Calculated properties

## YPd3Ga2(10-12) surface (space group P6_3/mmc, No. 194)
r2SCAN meta-GGA results
surface energy: 1.42 J/m²

## LaAu2(011) surface (space group Imma, No. 74)
DFT (PBEsol) results
surface energy: 0.90 J/m²

## Bi3MnNb12O36(100) surface (space group P1, No. 1)
r2SCAN meta-GGA results
surface energy: 0.67 J/m²

## Ba4CdSn11O16(20-1) surface (space group Pm, No. 6)
r2SCAN meta-GGA results
surface energy: 0.45 J/m²

## Cu11In9 (space group P2/m), (10-2) surface
r2SCAN meta-GGA results
surface energy: 1.03 J/m²

## C6H18B10O2(001) surface (space group P-1, No. 2)
r2SCAN+rVV10 results
surface energy: 0.10 J/m²

## Zr3BiO (space group Cmcm), (130) surface
r2SCAN meta-GGA results
surface energy: 0.80 J/m²

## Hf2Be2In(221) surface (space group P4/mbm, No. 127)
r2SCAN meta-GGA results
surface energy: 2.22 J/m²

## ZnBeSi2N4 (space group Pc), (010) surface
r2SCAN+rVV10 results
surface energy: 2.57 J/m²

## Er3Cu3Sb4(111) surface (space group I-43d, No. 220)
r2SCAN+rVV10 results
remark: may be polar
surface energy: 1.39 J/m²

## Mg2RhCu3(10-11) surface (space group R-3m, No. 166)
r2SCAN+rVV10 results
surface energy: 1.69 J/m²

## Pd4Zn (space group R-3m), (0001) surface
r2SCAN meta-GGA results
surface energy: 1.36 J/m²

## CuPtSbS2(150) surface (space group Cmc2_1, No. 36)
r2SCAN+rVV10 results
surface energy: 0.82 J/m²

## YAlGe(110) surface (space group Cmcm, No. 63)
r2SCAN meta-GGA results
surface energy: 1.21 J/m²

## V6IrAl(201) surface (space group Pm-3, No. 200)
r2SCAN meta-GGA results
surface energy: 2.97 J/m²

## Nb48BeSi15(010) surface (space group P1, No. 1)
r2SCAN meta-GGA results
surface energy: 2.55 J/m²

## LiAgGa2Te4(102) surface (space group I-4, No. 82)
r2SCAN+rVV10 results
surface energy: 0.45 J/m²

## Gd24Ga7SbO48(11-1) surface (space group Cm, No. 8)
r2SCAN meta-GGA results
surface energy: 1.17 J/m²

## Sr2HgS3(100) surface (space group Fdd2, No. 43)
r2SCAN meta-GGA results
surface energy: 0.35 J/m²

## Ba2BiInS5 (space group Cmc21), (021) surface
r2SCAN meta-GGA results
remark: perhaps lowered by a distortion
surface energy: 0.54 J/m²

## Mg15BeTe8S8 (space group C2), (20-3) surface
r2SCAN meta-GGA results
surface energy: 0.47 J/m²

## ordered Mg0.5Hg0.25Zn0.25Te0.0625S0.9375(10-1) surface (space group Cm, No. 8)
r2SCAN meta-GGA results
surface energy: 0.50 J/m²

## Hf6Zr3N(221) surface (space group Cmc2_1, No. 36)
r2SCAN meta-GGA results
surface energy: 2.08 J/m²

## full-Heusler Co2TiSn(110) surface
r2SCAN meta-GGA results
surface energy: 2.01 J/m²

## LuBi16Mg7O48 (space group Fmmm), (111) surface
r2SCAN meta-GGA results
surface energy: 1.29 J/m²

## Sc7As2Te2 (space group Imm2), (011) surface
r2SCAN+rVV10 results
surface energy: 1.12 J/m²

## Ta2Mo3(105) surface (space group I4/mmm, No. 139)
r2SCAN+rVV10 results
surface energy: 3.32 J/m²

## Sc3Co4P4(121) surface (space group Immm, No. 71)
r2SCAN meta-GGA results
surface energy: 1.46 J/m²

## ordered CuIn0.5Al0.5SeS(110) surface (space group C2, No. 5)
r2SCAN meta-GGA results
surface energy: 0.48 J/m²

## AgCdGaSe3 (space group I-42d), (001) surface
r2SCAN meta-GGA results
surface energy: 0.43 J/m²

## Sc3Au2Hg3 (space group P-62m), (20-21) surface
r2SCAN meta-GGA results
surface energy: 1.07 J/m²

## ordered Hf0.75Zr0.25O2(201) surface (space group P-4m2, No. 115)
r2SCAN meta-GGA results
surface energy: 1.19 J/m²